r2SCAN + Kubo-Greenwood on PBEsol geometries gives randomly placed Al atoms on Ni sites in Ni₃Al (trinickel aluminide) in Pm-3m (12.0 defects per 100 total sites or 16% of Ni sites, initial moments parallel, no phonons, isotropic average, spin-up and spin-down conductivities summed) (remark: spin-orbit coupling, which is left out, would probably raise it; any ferromagnetism of this host is weak, and may not be real; this functional tends to overestimate metals' moments) a residual resistivity of 149 μΩ cm and a residual resistivity per defect concentration of 12 μΩ cm per % of sites.
r2SCAN+rVV10 gives the Al(100) surface carrying 12.6 adsorbed nitrogen atoms per nm², with no termination before adsorption (simulation cell with a 1.27 nm² cross-section parallel to the surface) (remark: a rebuilt layer, which a real surface needn't reach) a mean Bader charge before the modification (lifted surface Al bonded to 3 N of the added atoms) of 0.00 e, a mean Bader charge after the modification (lifted surface Al bonded to 3 N of the added atoms) of 2.45 e, a mean length of the intact back bonds to Al before the modification (lifted surface Al bonded to 3 N of the added atoms) of 2.820 Å and a mean length of the intact back bonds to Al after the modification (lifted surface Al bonded to 3 N of the added atoms) of 3.163 Å.
RPBE on r2SCAN geometries predicts that Ru on Zr's site at the coherent twin boundary through the cations on (111) in ZrN (zirconium(III) nitride) in Fm-3m (remark: not checked against measurements; the reference site may not be converged; a lower structure may be missing) has a segregation energy (on the site nearest the fault plane, negative if bound) of -0.435 eV.
r2SCAN molecular dynamics predicts that the recoil ejection of HfF from the surface of monoclinic HfO₂(-111), initially bare, with O replaced by 2 F at 1.5 per nm² (one trajectory at a recoil energy of 25.41 eV, collective outward-normal kick to HfF including bridging ligands, 6 Hf-O and 1 F-Hf surface bonds, Hf 1.93 Å below the highest atom, 1.31 nm² cell, 0 K) has a gain in potential energy (at 231.02 fs) of 16.45 eV.
rev-vdW-DF2//r2SCAN+rVV10 predicts that the reaction Al* + 3 F* + Hhfac(g) → Al vacancy + AlF2(hfac)(g) + HF(g) at a top Al atom (originally bonded to 6 F) on α-AlF3(01-12) at its sixfold site (1.92 nm² cell) (remark: r2SCAN+rVV10 missed its lab check on which materials etch) has an overall reaction energy per atom removed of 4.01 eV.
r2SCAN ΔSCF on r2SCAN+rVV10 geometries gives a Hf atom (in C12H33HfN4, which has no bond to the surface; bonded to 4 N) of reacted Hf(NEtMe)4 (turned into C12H33HfN4 (with H from the slab, with no bond to the surface)) on H-covered Ru(0001) (θ = 1 ML, fcc sites) (adsorbed at an areal density of 0.63/nm²) (remark: not checked against measurements; other products may be lower; less sure for a transition metal in a compound) an initial-state part of the Hf 4f7/2 shift (relative to Hf bonded to 4 N in gaseous Hf(NEtMe)4, after adding the adsorbate-free surface's work function) of 2.58 eV.
rev-vdW-DF2 predicts that H transfer from CH₃CH₂OH* to dmap*, giving Hdmap* and CH₃CH₂O*, on Cu(111) (Hdmap: 1-dimethylamino-2-propanol, dmap: 1-dimethylamino-2-propoxide) (remark: this method missed its lab check) has an activation barrier from the separately adsorbed reactants of 0.20 eV.
HSE06 on r2SCAN geometries gives Fe on Si's site at the Si core of the basal 30° Shockley partial in SiC (carborundum) in P6₃mc (4H polytype, Burgers vector 1/3⟨1-100⟩, line along ⟨11-20⟩, glide plane (0001), core structure: glide set, with its core atoms paired along the line, one defect per 12.3 Å of line) (remark: not checked against measurements) a most stable charge state (at the core, Fermi level at mid-gap) of 0.00 e, a most stable charge state (in the bulk, Fermi level at mid-gap) of -1 e, a transition level above the bulk valence band (+1/0, at the core) of 0.88 eV, a transition level above the bulk valence band (0/-1, at the core) of 2.13 eV, a transition level above the bulk valence band (-1/-2, at the core) of 2.61 eV and a transition level above the bulk valence band (+2/+1, in the bulk) of 0.07 eV.